Simulation summary

We ran r²SCAN on InGaZnO4 (R3m) with S on 1.56% of the O sites (7.7×10²⁰ cm⁻³) (crystal with Ga and Zn in separate layers, periodic array of neutral dopants, site beside 1 Ga and 3 Zn, at the undoped r2SCAN lattice, site symmetry 3m) (remark: not checked against measurements; another form is close in energy, and other methods may prefer it) and found that its c-axis lattice strain upon cell relaxation is 0.537 %, its stress-free strain perpendicular to c is 0.176 %, its ratio of linear lattice strain to dopant concentration, ε/N is 3.87 Å^3 and its theoretical Eg(strained) − Eg(unstrained) for the dopant-induced lattice strain alone is -0.040 eV.